{"formula": "corundum (Al2O3)", "case": "silver replacing aluminum, charge -2, atom: Al with 6 O at 1.87 to 1.95 Å, 3.0 Å from the defect", "xc": "HSE06 ΔSCF on r²SCAN geometries", "remark": "such values missed their lab check, which had only other elements", "E_B(Al 2p) − E_B(Al 2p, perfect crystal) [eV]": -1.20}
{"formula": "AlN", "case": "gallium–hydrogen complex (Ga_Al–H_i), charge -1, atom: Al with 1 H at 1.75 Å and 4 N at 1.91 to 1.98 Å, 1.7 Å from the defect", "xc": "r²SCAN ΔSCF", "remark": "such values missed their lab check, which had only other elements", "E_B(Al 2p) − E_B(Al 2p, perfect crystal) [eV]": -0.72, "initial-state Al 2p binding-energy shift with respect to the pristine crystal [eV]": -0.63, "screening contribution to the Al 2p binding-energy shift with respect to the pristine crystal [eV]": -0.09}